DFT results

compound	symmetry	functional	result
SnS2Br2	P21/c	HSE06+D3	calculated least direct gap 2.60 eV; density 4.48 g/cm³; energy above competing phases 68 meV/atom
HfCs2O3	Cmcm	hybrid DFT (HSE06)	calculated least direct gap 2.42 eV; density 5.97 g/cm³; energy above competing phases 128 meV/atom
SnTlCsCl6	F-43m	hybrid DFT (HSE06)	calculated least direct gap 3.82 eV